- rhombohedral Ag3Pt5 (R-3m, No. 166): optB88-vdW volume 16.3 Å³/atom
- tetragonal CoCu2Ni (I-4m2, No. 119): EAM (force field) shear modulus (Hill average) 68.02 GPa, Young's modulus (Hill average) 176.6 GPa, elastic constant C11 194.3 GPa, elastic constant C12 119.8 GPa, elastic constant C13 121.7 GPa, elastic constant C33 196.2 GPa
- tetragonal GeO8Sn3 (P-4m2, No. 115), (110) plane strained biaxially by -1%: PET-OMat-S+D3(BJ) (machine-learned potential) energy relative to the unstrained cell 1.489 meV/atom, mean in-plane stress, positive in tension -1.827 GPa
- hexagonal AlAsCaO (P63mc, No. 186): SOGGA11 mean electron effective mass 0.30 m_e
- tetragonal NbRe2Zr (P4/mmm, No. 123): GGA-PBEsol volume 16.6 Å³/atom
- HfNbC2 (R-3m), +3% biaxial strain in the (11-20) plane, other dimensions held: GGA-PBEsol electron-phonon coupling constant λ 0.682, electrons' mean free path at 300 K 4.226 nm
- tetragonal CdMgSc8Zr2 (I4/mmm, No. 139): GGA-PBEsol volume 22.7 Å³/atom
- NbCo4Al (F-43m), -1.5% uniaxial strain along [001]: SG4 volume 11.7 Å³/atom
- GeSi2C2Sn (P3m1): r²SCAN formation energy 0.45 eV/atom
- orthorhombic AsKLi2 (Pmmn, No. 59): GGA-PBEsol (remark: without LO-TO splitting) highest zone-center phonon frequency 442 cm-1
- tetragonal BrCl4IRb2Se (I4mm, No. 107), sheared by +2.25% between the [100] and [001] axes: AM05 theoretical smallest direct gap 2.044 eV
- Hg2SeS (P1): rVV10 formation energy -0.17 eV/atom
- cubic Nb3Rh (Fm-3m, No. 225): BEEF-vdW lowest optical phonon at the zone centre (negative if imaginary) 165.8 cm⁻¹
- orthorhombic Al2AsO8P (Cmmm, No. 65): r²SCAN+D3(BJ) theoretical smallest direct gap 2.764 eV
- tetragonal AsIn (I4/m, No. 87): r²SCAN (remark: doubtful) density of states within about 0.2 eV of the Fermi level 0.429 states/eV per atom
- rhombohedral Bi2GeSe5Sn (R3m, No. 160): LC-ωPBE theoretical band gap 3.29 eV